P63/mmc Ti(0001) on top of P-3m1 Ge2Sb2Te5(0001)
functional: r2SCAN+rVV10
shortest distance across: 2.57 Å
interface dipole: 0.516 eV

Fm-3m Cu(110) on top of Fd-3m La2Zr2O7(110)
functional: r2SCAN+rVV10
remark: this method failed a lab check: work of separation
work of separation: 0.921 J/m²

CdPSe3/WSeTe vdW heterojunction
functional: r2SCAN+rVV10
binding energy: 15.1 meV/Å²
spacing: 3.76 Å
interface dipole: -0.000678 eV

Cmcm YSi(010) on I41/amd CaCrO4(100)
functional: r2SCAN+rVV10
remark: this method failed a lab check: work of separation
work of separation: 2.28 J/m²

In0.875Al0.125As0.5P0.5/Al0.125In0.875P heterojunction (substrate: InP(110))
functional: HSE06+SOC
electron barrier from the first layer into the second: 0.155 eV
hole barrier from the first layer into the second: 0.265 eV
computed first layer's gap: 1.12 eV
computed second layer's gap: 1.54 eV

Al4CaSr (No. 216)
functional: r2SCAN
density: 2.92 g/cm³
energy above competing phases: 18 meV/atom
cohesive energy: 3.35 eV/atom
states at Fermi level: 0.44 per eV per atom

Ag(001)/ZnTiO3(10−14) (ilmenite type) interface
functional: r2SCAN+rVV10
spacing: 1.79 Å

Fm-3m Ag(111) on top of Pnma Cr3C(010)
functional: r2SCAN+rVV10
work of separation: 3.22 J/m²
shortest distance across: 2.56 Å
contact potential: -0.229 eV